ZnPdZr$_{2}$ (Fm-3m) / PBEsol / lowest optical phonon at the zone centre (negative if imaginary): 78.72 cm⁻¹
Ag$_{6}$Ge$_{2}$O$_{7}$ (P2$_{1}$), -2% uniaxial deformation along [001] / PET-OMAD-S (machine-learned potential) / energy relative to the unstrained cell: 0.414 meV/atom / uniaxial stress, positive in tension: -0.517 GPa
C$_{12}$H$_{16}$HgN$_{2}$S$_{8}$ (C2/m) / r²SCAN+D3(BJ) / static dielectric constant: 6.1
Fe5CoPd2Ni2 (P4/mmm), +2% biaxial strain in the (001) plane / LDA / net magnetic moment: 1.70 μB/atom